Computed values

r2SCAN+rVV10 predicts that the reaction SiHCl(g) + H* → SiH2Cl* (insertion in a surface bond) at a surface Si atom on hydrogen-covered silicon (110) surface (1.25 nm² cell) has a d_Si-Si (new bond, final state) of 2.36 Å and a Si-H bond length of the newly formed bond in the product of 1.48 Å.
r2SCAN+rVV10 gives the reaction SiHCl3(g) → SiHCl2* + Cl* (dissociative adsorption) at two neighbouring atoms of a step's edge (bare Si and bare Si) on H-covered 4H-SiC(000-1) with bilayer steps, apart from the reacting sites (2.62 nm² cell) a d_Si-Si (new bond, final state) of 2.41 Å and a Cl-Si bond length of the newly formed bond in the product of 2.11 Å.